Crystal	Space group	Case	Theory	Result
GaScYN₃	P3m1, no. 156	-3% biaxial strain in the (0001) plane	PET-OMAD-S (machine-learned potential)	ΔE vs. the undeformed cell 29.80 meV per atom; half-trace of the in-plane stress tensor (compression negative) -14.64 GPa
CoNiCu	Imm2	+1.5% biaxial strain in the (100) plane	EAM (force field)	ΔE vs. the undeformed cell 4.640 meV per atom; half-trace of the in-plane stress tensor (compression negative) 4.265 GPa
Ti₂WHfSi₄	Pm, no. 6	+1% biaxial strain in the (010) plane	SevenNet-l3i5 (machine-learned potential)	ΔE vs. the undeformed cell 1.790 meV per atom; half-trace of the in-plane stress tensor (compression negative) 1.843 GPa
SiGe	P6₃mc, no. 186	-3% biaxial strain in the (0001) plane	DFT-PBEsol	ΔE vs. the undeformed cell 25.72 meV per atom; half-trace of the in-plane stress tensor (compression negative) -6.685 GPa
AlGaP₂	R3m, no. 160	+3% biaxial strain in the (0001) plane	GFN1-xTB (tight binding)	ΔE vs. the undeformed cell 17.56 meV per atom; half-trace of the in-plane stress tensor (compression negative) 4.067 GPa
Sn₂GeSe₆	C2/m, no. 12	+2.4% biaxial strain in the (001) plane	CHGNet 0.3.0+D3(BJ) (machine-learned potential)	ΔE vs. the undeformed cell 3.324 meV per atom; half-trace of the in-plane stress tensor (compression negative) 0.805 GPa
SnHfZn₂N₄	Pc, no. 7	-0.75% uniaxial strain along [010]	DFT-PBE	ΔE vs. the undeformed cell 0.392 meV per atom; uniaxial stress σ (positive in tension) -1.162 GPa
PbSiCl₆	C2, no. 5	+2.4% uniaxial strain along [100]	MACE-MPA-0+D3(BJ) (machine-learned potential)	ΔE vs. the undeformed cell 0.503 meV per atom; uniaxial stress σ (positive in tension) 0.222 GPa